| compound | system | functional | remark | backward pull on the OH unit 5.64 fs into the trajectory [eV/Å] | backward pull on the OH unit 11.57 fs into the trajectory [eV/Å] | backward pull on the OH unit 19 fs into the trajectory [eV/Å] | backward pull on the OH unit 27.68 fs into the trajectory [eV/Å] | backward pull on the OH unit 42.63 fs into the trajectory [eV/Å] | backward pull on the OH unit 68.13 fs into the trajectory [eV/Å] |
|---|---|---|---|---|---|---|---|---|---|
| amorphous SiO2 with 2.1 OSiMe3 and 2.1 OH per nm² | recoil ejection of OH from the surface, kick along the outward normal to the group OH as a whole, which has 1 O-Si bond to the surface and whose O lies 4.09 Å below the highest atom, 1.45 nm² cell at 0 K, one trajectory after a recoil of 8.33 eV | r2SCAN molecular dynamics | may be off, as the trajectory didn't conserve energy well; a learned potential made the glass | 3.51 | 4.00 | 3.60 | 2.98 | 1.55 | 0.76 |